Simulation summary

[LAK on r2SCAN geometries] a-InGaZnO4 (cooling rate 3 K/ps), O atom (bonded to 4 In at 2.14 to 2.27 Å), defect-free, quenched sample 1 (remark: such values missed their lab check; a learned potential made the glass; the sign means little, as η is near 1): C_Q(¹⁷O) = 2.41 MHz
[HSE06 on r2SCAN geometries] a-In–Ga–Zn–O with cation ratio In:Ga:Zn = 1:1:2, O atom (bonded to 2 In and 2 Zn; 3.87 Å from the defect) at an O vacancy holding one H (charge +1; as H on metal; the missing O was bonded to 3 In and 1 Zn; nearest metals Zn at 1.9 Å, In at 2.2 Å, In at 2.3 Å, In at 2.7 Å and Zn at 3.6 Å) (remark: such values missed their lab check; a learned potential made the glass; includes a lasting rearrangement of the glass): C_Q(¹⁷O) = 2.10 MHz
[HSE06 on r2SCAN geometries] amorphous In-Ga-Zn oxide (In:Ga:Zn = 1:4:1), O atom (bonded to 1 Ga and 3 Zn; 3.55 Å from the defect) at an O vacancy holding one H (charge +1; as H on metal; the missing O was bonded to 3 Ga; nearest metals Ga at 1.8 Å, Ga at 2.0 Å, Ga at 2.2 Å, Ga at 3.1 Å and Zn at 3.1 Å) (remark: such values missed their lab check; a learned potential made the glass): C_Q(¹⁷O) = 2.77 MHz
[DFT-r2SCAN] a-In–Ga–Zn–O with cation ratio In:Ga:Zn = 4:2:3, O atom (bonded to 1 In and 2 Ga; 3.79 Å from the defect) at an O vacancy holding one H (charge +1; as H on metal; the missing O was bonded to 2 In and 1 Zn; nearest metals In at 2.0 Å, Zn at 2.1 Å, In at 2.1 Å, Ga at 3.5 Å and In at 3.5 Å) (remark: such values missed their lab check; a learned potential made the glass): C_Q(¹⁷O) = 3.33 MHz, η_Q = 0.61
[HSE06 on r2SCAN geometries] amorphous In-Ga-Zn oxide (In:Ga:Zn = 1:3:2), O atom (bonded to 2 Ga and 1 Zn at 1.79 to 2.05 Å), defect-free, quenched sample 1 (remark: such values missed their lab check; a learned potential made the glass; the sign means little, as η is near 1): C_Q(¹⁷O) = -5.51 MHz
[r2SCAN with semicore states] a-In–Ga–Zn–O with cation ratio In:Ga:Zn = 3:1:2, O atom (bonded to 1 In, 1 Ga and 2 Zn at 1.87 to 2.20 Å) (the higher in coupling of 2 such), defect-free, quenched sample 6 (remark: such values missed their lab check; a learned potential made the glass): C_Q(¹⁷O) = 1.97 MHz
[LAK on r2SCAN geometries] amorphous In-Ga-O with In:Ga = 1:1, O atom (bonded to 2 In and 2 Ga at 1.88 to 2.40 Å), defect-free, quenched sample 4 (remark: such values missed their lab check; a learned potential made the glass): C_Q(¹⁷O) = -2.05 MHz
[HSE06 on r2SCAN geometries] a-In–Ga–Zn–O with cation ratio In:Ga:Zn = 2:1:1, O atom (bonded to 1 In, 1 Ga and 1 Zn; 3.99 Å from the defect) at interstitial H (charge +1; as a hydroxyl; nearest metals Zn at 2.6 Å, In at 2.6 Å, In at 2.6 Å, Zn at 3.0 Å and Ga at 3.0 Å) (remark: such values missed their lab check; a learned potential made the glass): C_Q(¹⁷O) = 4.11 MHz
[DFT-r2SCAN] a-In–Ga–Zn–O with cation ratio In:Ga:Zn = 10:1:1, O atom (bonded to 4 In; 2.53 Å from the defect) at an O vacancy (charge 0; the missing O was bonded to 4 In; nearest metals In at 2.0 Å, In at 2.0 Å, In at 2.5 Å, In at 3.0 Å and Zn at 3.4 Å) (remark: such values missed their lab check; a learned potential made the glass; it may ionize in a larger cell): C_Q(¹⁷O) = -1.92 MHz, η_Q = 0.40
[HSE06 on r2SCAN geometries] amorphous In-Zn oxide (In:Zn = 1:1), O atom (bonded to 3 In and 1 Zn; 3.87 Å from the defect) at interstitial H (charge -1; as a hydroxyl; nearest metals Zn at 2.4 Å, Zn at 2.4 Å, Zn at 2.5 Å, In at 2.7 Å and In at 3.0 Å) (remark: such values missed their lab check; a learned potential made the glass; it may ionize in a larger cell; metals trap two of the electrons, and in HSE06 such forms are almost never as stable as charge +1): C_Q(¹⁷O) = 3.25 MHz
[LAK on r2SCAN geometries] a-In–Ga–Zn–O with cation ratio In:Ga:Zn = 5:1:3, O atom (bonded to 2 In and 2 Zn; 2.83 Å from the defect) at an O vacancy holding two H (charge +2; as one H on metal and a hydroxyl; the missing O was bonded to 3 In and 1 Zn; nearest metals In at 2.0 Å, In at 2.5 Å, In at 2.6 Å, Zn at 2.6 Å and In at 3.6 Å) (remark: such values missed their lab check; a learned potential made the glass): C_Q(¹⁷O) = 2.33 MHz
[LAK on r2SCAN geometries] a-In–Ga–Zn–O with cation ratio In:Ga:Zn = 1:3:6, O atom (bonded to 1 In, 1 Ga and 1 Zn; 2.25 Å from the defect) at interstitial H (charge +1; as a hydroxyl; nearest metals Zn at 2.5 Å, Zn at 2.5 Å, In at 2.7 Å, Ga at 2.9 Å and Zn at 3.0 Å) (remark: such values missed their lab check; a learned potential made the glass; the structure isn't a minimum in HSE06): C_Q(¹⁷O) = 3.53 MHz
[HSE06 on r2SCAN geometries] amorphous In-Zn-O with In:Zn = 2:1, O atom (bonded to 1 In and 3 Zn; 2.58 Å from the defect) at an O vacancy holding one H (charge +1; as H on metal; the missing O was bonded to 3 In and 1 Zn; nearest metals Zn at 2.2 Å, In at 2.2 Å, In at 2.3 Å, In at 2.3 Å and Zn at 3.4 Å) (remark: such values missed their lab check; a learned potential made the glass): C_Q(¹⁷O) = 1.96 MHz
[HSE06 on r2SCAN geometries] amorphous In-Ga-O with In:Ga = 2:1, O atom (bonded to 1 In and 3 Ga; 3.92 Å from the defect) at an O vacancy holding one H (charge +1; as H on metal; the missing O was bonded to 2 In and 1 Ga; nearest metals Ga at 1.9 Å, In at 2.0 Å, In at 2.1 Å, Ga at 3.4 Å and In at 3.6 Å) (remark: such values missed their lab check; a learned potential made the glass): C_Q(¹⁷O) = 2.57 MHz
[DFT-r2SCAN] amorphous form of In2O3, O atom (neighbours In at 2.01 Å (which has 5 O), In at 2.06 Å (5 O), In at 2.12 Å (6 O); 2.94 Å from the defect) at an O vacancy (charge +2; the missing O was bonded to 4 In; nearest metals In at 2.5 Å, In at 2.6 Å, In at 2.6 Å, In at 2.8 Å and In at 3.3 Å) (remark: such values missed their lab check; a learned potential made the glass; the sign means little, as η is near 1): C_Q(¹⁷O) = -4.67 MHz, η_Q = 0.97
[LAK on r2SCAN geometries] amorphous In-Ga-O with In:Ga = 1:5, O atom (bonded to 1 In and 2 Ga; 3.08 Å from the defect) at an O vacancy (charge 0; the missing O was bonded to 4 Ga; nearest metals Ga at 1.3 Å, Ga at 1.6 Å, Ga at 2.3 Å, Ga at 2.3 Å and Ga at 3.4 Å) (remark: such values missed their lab check; a learned potential made the glass): C_Q(¹⁷O) = 2.40 MHz